DFT results

Q: What does G0W0@r2SCAN (with r2SCAN's spin-orbit coupling added) give for TlLa$_2$VMo$_2$O$_{12}$ in #125?
A: The calculated minimum direct band gap (G0W0+SOC) is 4.56 eV and the calculated ΔE$_g$ (direct minus fundamental, SOC-corrected G0W0) is 0.27 eV.

Task: estimate the G0W0@r2SCAN (with r2SCAN's spin-orbit coupling added) result for PbHf$_3$O$_8$ in #115.
Answer: calculated minimum direct band gap (G0W0+SOC) 3.86 eV and calculated ΔE$_g$ (direct minus fundamental, SOC-corrected G0W0) 0.39 eV

Task: estimate the G0W0@r2SCAN (with r2SCAN's spin-orbit coupling added) result for SnSiSe4 in I-42m.
Answer: calculated minimum direct band gap (G0W0+SOC) 1.63 eV and calculated ΔE$_g$ (direct minus fundamental, SOC-corrected G0W0) 0.15 eV

Q: What does G0W0@r2SCAN (with r2SCAN's spin-orbit coupling added) give for ZnGeN$_2$ (zinc germanium nitride) in #122?
A: The calculated minimum direct band gap (G0W0+SOC) is 3.15 eV and the calculated ΔE$_g$ (direct minus fundamental, SOC-corrected G0W0) is 0.00 eV.